{"formula": "Ba2OSe", "sg": "Cmc2_1", "xc": "r2SCAN+rVV10", "splitting of the top two valence bands [eV]": 0.00}
{"formula": "MgNi3Si2", "sg": "P6/mmm", "xc": "DFT (r2SCAN)", "ωp [eV]": 5.36, "rms electron group velocity at EF [×10⁵ m/s]": 5.09, "ρ·λ [×10⁻¹⁶ Ω m²]": 10.4, "minimum unscreened plasma frequency [eV]": 3.71, "largest principal plasma frequency [eV]": 7.66, "product of resistivity and electron mean free path along the most favourable axis [×10⁻¹⁶ Ω m²]": 5.73}
{"formula": "Ba6Ge2I3Cl", "sg": "C2/m", "xc": "r2SCAN+rVV10", "theoretical band gap Eg [eV]": 0.00}
{"formula": "Fe7Si6Zr4", "sg": "Im-3m", "xc": "DFT (r2SCAN)", "remark": "metallic, and in good metals electrons carry most of the heat", "B/G": 1.47, "longitudinal elastic wave velocity (vl) [km s⁻¹]": 6.51, "sound velocity vT (shear mode) [km s⁻¹]": 3.89, "mean sound velocity vm [km s⁻¹]": 4.31, "θD [K]": 530, "κ_min [W/(m K)]": 1.4}
{"formula": "CGaScTi2", "sg": "P4/mmm", "xc": "DFT (r2SCAN)", "rigidity modulus [GPa]": 106, "Young's modulus E [GPa]": 255, "lateral contraction ratio ν": 0.20, "D_calc [g/cm³]": 4.82, "modulus of hydrostatic compression [GPa]": 141, "universal anisotropy": 0.20}
{"formula": "AsS3Sc8Se4", "sg": "R-3m", "xc": "DFT (r2SCAN)", "product of resistivity and electron mean free path along the least favourable axis [×10⁻¹⁶ Ω m²]": 27.6}
{"formula": "La5PtZn4", "sg": "P4/mmm", "xc": "DFT (r2SCAN)", "ΔHf [eV atom⁻¹]": -0.50}
{"formula": "Ca2In", "sg": "P6_3/mmc", "xc": "DFT (r2SCAN)", "theoretical band gap Eg [eV]": 0.00}